DFT results

With DFT-r2SCAN, we obtain for C4 Y3 (P4/mnc, tetragonal) (at 600 K) a frequency below which heat is carried in 100 nm grains (50%) of 66 cm-1 and a frequency below which heat is carried in 100 nm grains (90%) of 197 cm-1.